| crystal | symmetry | case | method | remark | result |
|---|---|---|---|---|---|
| BiAlO$_3$ | #99 | 10 GPa | HSE06+BSE | - | BSE refractive index at 589 nm 2.635 |
| Ca2CdWO6 | I4/m, tetragonal | at 6 GPa | hybrid DFT (HSE06) | - | calculated bandgap energy 4.27 eV |
| Nb$_2$MoPt | #225 | - | DFT (PBEsol) | - | heat of formation -0.22 eV per atom |
| ZrCu$_2$Ni$_2$Ga | #44 | +0.5% equibiaxial strain in (001) | DFT (PBEsol) | without LO-TO splitting | maximum zone-center phonon frequency (no LO-TO splitting) 372 cm-1 |